Calculated properties

At the DFT (PBEsol) level, S$_{\mathrm{P}}$ (site 2 of 2) in Ga$_{3}$P$_{2}$As (space group P3m1, #156) (1 in every 8 substituted) shows a lattice parameter along the a axis of 3.923 Å, a cell parameter along the c axis of 9.533 Å, an average bond length at the dopant site (4 nearest neighbors) of 2.462 Å and an atomic volume change ΔΩ/Ω$_{0}$ of 1.292 %.
At the DFT (PBE) level, LaNiSnH$_{2}$ (space group P6$_{3}$/mmc, #194) shows a lattice parameter along the a axis of 4.444 Å, a cell parameter along the c axis of 8.731 Å, a density ρ of 7.080 g/cm³, a mean nearest-neighbour (NN) spacing of 1.999 Å and a minimum nearest-neighbour distance of 1.599 Å.
According to DFT-LDA, a (11-20) film of ZrB2 (about 9 Å thick) has a lattice parameter along the a axis of 3.480 Å, a lattice constant b of 5.419 Å, a mean nearest-neighbour (NN) spacing of 1.993 Å and a height difference Δz between the highest and lowest atoms of 7.984 Å.
According to rev-vdW-DF2, S$_{\mathrm{Te}}$ (site 2 of 3) in WMoSeTe$_{3}$ (space group P$\bar{3}$m1, #164) (1 in every 18 substituted) has a lattice parameter along the a axis of 3.461 Å, a cell parameter along the c axis of 27.63 Å, an average bond length at the dopant site (3 nearest neighbors) of 2.415 Å and an atomic volume change ΔΩ/Ω$_{0}$ of -1.027 %.
According to PBE+D3(BJ), As$_{\mathrm{Se}}$ (site 1 of 3) in InGa$_{3}$Se$_{3}$S (space group P3m1, #156) (1 in every 12 substituted) has a lattice parameter along the a axis of 3.817 Å, a cell parameter along the c axis of 15.81 Å, an average bond length at the dopant site (3 nearest neighbors) of 2.416 Å and an atomic volume change ΔΩ/Ω$_{0}$ of -0.727 %.
At the DFT (PBE) level, SiGe (space group Pm, #6) shows a lattice parameter along the a axis of 6.866 Å, a lattice constant b of 3.968 Å and a cell parameter along the c axis of 6.867 Å.
At the DFT (PBEsol) level, LiMgAs (space group P4/nmm, #129) shows a lattice parameter along the a axis of 3.929 Å, a cell parameter along the c axis of 6.685 Å, a density ρ of 3.417 g/cm³, a mean nearest-neighbour (NN) spacing of 2.609 Å and a minimum nearest-neighbour distance of 2.589 Å.
At the DFT (PBEsol) level, WMoCuAl5 (space group P4/mmm) shows a lattice parameter along the a axis of 3.758 Å and a cell parameter along the c axis of 8.187 Å.
According to DFT (PBE), P substituting for C (site 1 of 6) in SnSi5C6 (space group P3m1) (1 in 18) has a lattice parameter along the a axis of 3.212 Å, a cell parameter along the c axis of 15.81 Å, an average bond length at the dopant site (4 nearest neighbors) of 2.207 Å and an atomic volume change ΔΩ/Ω$_{0}$ of 3.125 %.
According to rev-vdW-DF2, Br substituting for Se (next to 2 Sn and 1 V) in VSnSe4 (space group P2/m) (25% Br) has a lattice parameter along the a axis of 5.886 Å, a lattice constant b of 3.615 Å, a cell parameter along the c axis of 6.883 Å, an average bond length at the dopant site (3 nearest neighbors) of 2.879 Å and an atomic volume change ΔΩ/Ω$_{0}$ of 5.313 %.
At the DFT-LDA level, Si$_{\mathrm{P}}$ in Ga$_{3}$NPAs (space group P3m1, #156) (1 in every 4 substituted) shows a lattice parameter along the a axis of 3.640 Å, a cell parameter along the c axis of 9.143 Å, an average bond length at the dopant site (4 nearest neighbors) of 2.312 Å and an atomic volume change ΔΩ/Ω$_{0}$ of 0.247 %.
According to DFT (PBE), In substituting for Si in Si4Ge3C (space group P-43m) (1 in 16) has a lattice parameter along the a axis of 5.332 Å, an average distance from the dopant site to its nearest neighbor of 2.295 Å and an atomic volume change ΔΩ/Ω$_{0}$ of 1.893 %.
Experimentally, Cu3Al (Fm-3m) has a = 5.84 Å (DO_3). According to DFT (PBE), β1-Cu3Al (space group Fm-3m) has a lattice parameter along the a axis of 5.854 Å.
According to DFT (PBEsol), N$_{\mathrm{C}}$ (next to 4 Si) in HfSiC$_{2}$ (space group P3m1, #156) (25% N-doped) has a lattice parameter along the a axis of 3.286 Å, a cell parameter along the c axis of 10.95 Å, an average bond length at the dopant site (4 nearest neighbors) of 1.973 Å and an atomic volume change ΔΩ/Ω$_{0}$ of -1.222 %.
According to DFT (PBE), a 2D form of InTe has a lattice parameter along the a axis of 4.366 Å, a lattice constant b of 7.552 Å, a mean nearest-neighbour (NN) spacing of 2.844 Å, a height difference Δz between the highest and lowest atoms of 5.585 Å and an avg. distance from Te to its 3 NNs of 2.875 Å.
At the DFT (PBEsol) level, Au$_{\mathrm{Pd}}$ (site 1 of 3) in Ti$_{5}$Pd$_{3}$Si$_{8}$ (space group Pm, #6) (1 in every 6 substituted) shows a lattice parameter along the a axis of 6.412 Å, a lattice constant b of 3.697 Å, a cell parameter along the c axis of 9.850 Å, an average bond length at the dopant site (7 nearest neighbors) of 2.651 Å and an atomic volume change ΔΩ/Ω$_{0}$ of 0.945 %.